Computed values

With HSE06, we obtain for iridium monoboride(11-20) (space group P-6m2, No. 187) (thickness t = 4.5 Å) (remark: doubtful: it includes the strain energy of another functional's geometry) a surface energy of 2.48 J/m2. With BEEF-vdW, we obtain for the (111) surface of Pd2P (space group Fm-3m) (13.0 Å film) (remark: doubtful: it includes the strain energy of another functional's geometry) a surface energy of 0.77 J/m2. With MACE-MPA-0 (machine-learned potential), we obtain for Ti2Pd2Ag(100) (space group P4/mbm, No. 127) (thickness t = 3.7 Å) (remark: doubtful) a surface energy of 1.30 J/m2. Calculations on the (100) surface of AgGaS2 (space group Pmn21) (7.8 Å film) with HSE06 yield a surface energy of 0.18 J/m2. With GGA-PBEsol, we obtain for SmCoSb2(101) (space group P4/nmm, No. 129) (thickness t = 7.8 Å) a surface energy of 0.82 J/m2. Calculations on La6AlSb2(10-10) (space group P-62m, No. 189) (thickness t = 22.0 Å) with rMS-RPBEl (remark: doubtful: it includes the strain energy of another functional's geometry) yield a surface energy of 0.72 J/m2. Calculations on GaMoO4F(100) (space group P4/nmm, No. 129) (thickness t = 13.6 Å) with GGA-PBEsol yield a surface energy of 0.41 J/m2. With HSE06, we obtain for the (100) surface of InAlSb2 (space group P-4m2) (6.7 Å film) a surface energy of 0.54 J/m2. Calculations on the (110) surface of Pt3CuAl2 (space group P4/mmm) (4.0 Å film) with MACE-MPA-0 (machine-learned potential) yield a surface energy of 1.39 J/m2. With GGA-PBEsol, we obtain for the (10-10) surface of PtB (space group P-3m1) (15.9 Å film) a surface energy of 1.78 J/m2. Calculations on Co2PdNi4(11-20) (space group R3m, No. 160) (thickness t = 3.8 Å) with EAM (force field) yield a surface energy of 2.02 J/m2. With MACE-MPA-0 (machine-learned potential), we obtain for cerium sesquisulfide(001) (space group Pnma, No. 62) (thickness t = 7.6 Å) a surface energy of 0.92 J/m2. Calculations on RbLi2BiCl6(11-20) (space group R-3, No. 148) (thickness t = 9.9 Å) with r2SCAN+SOC (remark: doubtful: it includes the strain energy of another functional's geometry) yield a surface energy of 0.19 J/m2. With EAM (force field), we obtain for the (10-10) surface of FeCo3Pd2 (space group P-3m1) (6.8 Å film) a surface energy of 1.81 J/m2. Calculations on CaLa2Pd(110) (space group Pnma, No. 62) (thickness t = 9.0 Å) with r²SCAN yield a surface energy of 0.96 J/m2. Calculations on YbIn3(111) (space group Pm-3m, No. 221) (thickness t = 13.2 Å) with r2SCAN+SOC yield a surface energy of 0.77 J/m2. Calculations on Ba2MgAu6Si(10-10) (space group R-3m, No. 166) (thickness t = 7.8 Å) with r²SCAN yield a surface energy of 0.66 J/m2. Calculations on In2AsSb(110) (space group I-42d, No. 122) (thickness t = 11.2 Å) with HSE06 (remark: doubtful: it includes the strain energy of another functional's geometry) yield a surface energy of 0.47 J/m2. With PET-MAD-S 1.6 (machine-learned potential), we obtain for MgHf2C(11-20) (space group R3m, No. 160) (thickness t = 9.8 Å) a surface energy of 2.12 J/m2. Calculations on MgRhPdZn(110) (space group F-43m, No. 216) (thickness t = 4.3 Å) with HSE06 (remark: doubtful: it includes the strain energy of another functional's geometry) yield a surface energy of 1.47 J/m2. Calculations on the (100) surface of Ru2Co3 (space group C2/m) (10.9 Å film) with LDA (remark: doubtful: it includes the strain energy of another functional's geometry) yield a surface energy of 3.45 J/m2. Calculations on the (100) surface of Fe4Co3 (space group I4/mmm) (7.0 Å film) with HSE06 (remark: doubtful: it includes the strain energy of another functional's geometry) yield a surface energy of 2.73 J/m2. Calculations on LiTaCoGa(110) (space group F-43m, No. 216) (thickness t = 10.3 Å) with WC (remark: doubtful: it includes the strain energy of another functional's geometry) yield a surface energy of 2.18 J/m2. Calculations on Zr8Bi(001) (space group I4/mmm, No. 139) (thickness t = 4.2 Å) with GGA-PBEsol yield a surface energy of 1.50 J/m2. Calculations on GdTlSe2(11-20) (space group R-3m, No. 166) (thickness t = 8.3 Å) with HSEsol (remark: doubtful: it includes the strain energy of another functional's geometry) yield a surface energy of 0.62 J/m2. Calculations on AgZnVO4(100) (space group I-4, No. 82) (thickness t = 10.1 Å) with HISS (remark: doubtful: it includes the strain energy of another functional's geometry) yield a surface energy of 0.47 J/m2. Calculations on RbPtO6I(11-20) (space group P312, No. 149) (thickness t = 7.8 Å) with r²SCAN yield a surface energy of 1.05 J/m2. Calculations on MnCo(100) (space group Pmma, No. 51) (thickness t = 9.7 Å) with r²SCAN yield a surface energy of 3.20 J/m2. Calculations on the (110) surface of Hf3GaN (space group Cmcm) (12.7 Å film) with HSE06 (remark: doubtful: it includes the strain energy of another functional's geometry) yield a surface energy of 2.35 J/m2. With vdW-DF2, we obtain for MgHgS2(100) (space group Pna2_1, No. 33) (thickness t = 3.5 Å) (remark: doubtful: it includes the strain energy of another functional's geometry) a surface energy of 0.41 J/m2. Calculations on AuCuF6(010) (space group P2_1/c, No. 14) (thickness t = 11.0 Å) with r²SCAN yield a surface energy of 0.50 J/m2. Calculations on InGa2Al2P5(010) (space group Cm, No. 8) (thickness t = 7.8 Å) with GGA-PBEsol yield a surface energy of 0.86 J/m2.